Simulation summary

Within r²SCAN, rhombohedral TaBe₃ (R-3m, no. 166) is found to have a reflectance (450 nm) of 47 %, a reflectance (550 nm) of 49 %, a reflectance (633 nm) of 54 % and a reflectance (650 nm) of 55 %.

Sr3CeS7 (Imm2) was studied in r²SCAN+rVV10, where its electron density of states mass equals 34 m_e, its effective density of conduction states at 300 K equals 5e+21 per cm³, its distance to the next conduction band equals 0.00 eV, its hole mass equals 1.8 m_e, its hole density of states mass equals 4.3 m_e and its effective density of valence states at 300 K equals 2.2e+20 per cm³.

rhombohedral ZnIn₃ (R-3m, no. 166) was studied in r²SCAN, where its mean Bader basin volume (Zn) equals 19.0 Å³ and its mean Bader basin volume (In) equals 25.4 Å³.

trigonal NaTlCeCl₆ (P-31c, no. 163) was studied in r²SCAN+rVV10, where its mean Bader basin volume (Na) equals 9.1 Å³, its mean Bader basin volume (Tl) equals 32.0 Å³, its mean Bader basin volume (Ce) equals 17.7 Å³ and its mean Bader basin volume (Cl) equals 35.5 Å³.

tetragonal ZrVSi (I4/mmm, no. 139) was studied in r²SCAN, where its formation energy equals -0.80 eV/atom.

hexagonal Sc₃Ir₂PdAl₃ (P-62m, no. 189) was studied in r²SCAN, where its plasma frequency equals 4.02 eV, its rms Fermi velocity equals 4.20 ×10⁵ m/s, its resistivity times mean free path equals 14.0 ×10⁻¹⁶ Ω m², its lowest plasma frequency equals 2.60 eV, its highest plasma frequency equals 5.92 eV and its resistivity times mean free path along best axis equals 6.35 ×10⁻¹⁶ Ω m².

trigonal Tl₃CdNp₂O₉ (P-3m1, no. 164) was studied in r²SCAN+U, where its sizes of spin moments (with spin-orbit coupling, Np) equals 0.99 μB.

Within r²SCAN, rhombohedral Nb₃Co₈Al (R3m, no. 160) is found to have a magnetic moment of 1.08 μB/atom.

hexagonal EuZnGe (P6₃/mmc, no. 194) was studied in r²SCAN, where its resistivity times mean free path along worst axis equals 53.2 ×10⁻¹⁶ Ω m² and its spin polarisation of current equals 66 %.

monoclinic Na₃Y₂CrO₆ (C2/m, no. 12) was studied in r²SCAN+U, where its electron mass (at 3° from [101]) equals 1.5 m_e, its electron mass (along b) equals 3.8 m_e and its electron mass (at 2° from [10−1]) equals 7.0 m_e.

Within r²SCAN+rVV10, tetragonal CsRbAg₂Br₄ (P4/mmm, no. 123) is found to have an electron effective mass of 0.34 m_e.

Within r²SCAN+U, tetragonal BaTbMn₂O₅ (P4/nmm, no. 129) is found to have a states at the Fermi level of 0.069 per eV per atom.

monoclinic La₈Zn₂Sn (C2/m, no. 12) was studied in r²SCAN, where its elastic constant (C46) equals 0.2 GPa.

rhombohedral Ag₂Te₃ (R-3m, no. 166) was studied in r²SCAN+rVV10, where its plasma frequency equals 5.80 eV, its rms Fermi velocity equals 7.91 ×10⁵ m/s, its resistivity times mean free path equals 12.1 ×10⁻¹⁶ Ω m², its lowest plasma frequency equals 5.76 eV, its highest plasma frequency equals 5.89 eV and its resistivity times mean free path along best axis equals 11.7 ×10⁻¹⁶ Ω m².

Within r²SCAN, tetragonal MgVRh (P4/nmm, no. 129) is found to have an interband ε2 (3 eV) of 22 and an interband ε2 (5 eV) of 9.2.

tetragonal TmFe₂Si₂ (I4/mmm, no. 139) was studied in r²SCAN, where its plasma frequency equals 4.05 eV, its rms Fermi velocity equals 5.79 ×10⁵ m/s, its resistivity times mean free path equals 20.1 ×10⁻¹⁶ Ω m², its lowest plasma frequency equals 3.49 eV, its highest plasma frequency equals 4.98 eV and its resistivity times mean free path along best axis equals 14.8 ×10⁻¹⁶ Ω m².

rhombohedral Na₃U₃SnS₈ (R-3m, no. 166) was studied in r²SCAN, where its calculated whole band gap of the insulating spin equals 1.78 eV.

Within r²SCAN, cubic Ta₅CuS (F-43m, no. 216) is found to have a states at the Fermi level per eV per atom of its element (Ta 5d) of 0.44, a states at the Fermi level per eV per atom of its element (Cu 3d) of 0.080 and a states at the Fermi level per eV per atom of its element (S 3p) of 0.055.

rhombohedral LaCu₄P₂ (R-3m, no. 166) was studied in r²SCAN, where its states at the Fermi level per eV per atom of its element (La 5d) equals 0.49, its states at the Fermi level per eV per atom of its element (La 4f) equals 0.055, its states at the Fermi level per eV per atom of its element (Cu 3d) equals 0.038 and its states at the Fermi level per eV per atom of its element (P 3p) equals 0.075.

Within r²SCAN, tetragonal Ba₂ZnF₆ (I4/mmm, no. 139) is found to have a mean Bader basin volume (Ba) of 23.2 Å³, a mean Bader basin volume (Zn) of 8.2 Å³ and a mean Bader basin volume (F) of 13.5 Å³.

Within r²SCAN, orthorhombic HfCo₅ (Cmmm, no. 65) is found to have a magnetic moment of 1.16 μB/atom.

Within r²SCAN+U, Fe11Ti5O24 (P1) is found to have an electron effective mass of 32.00 m_e.

orthorhombic CuAu₂Al₂ (Pmmn, no. 59) was studied in r²SCAN, where its interband ε2 (3 eV) equals 11 and its interband ε2 (5 eV) equals 5.3.

Within r²SCAN, orthorhombic NbAl₂ (Cmmm, no. 65) is found to have a permittivity at 633 nm (ε1) of 1.3 and a permittivity at 633 nm (ε2) of 17.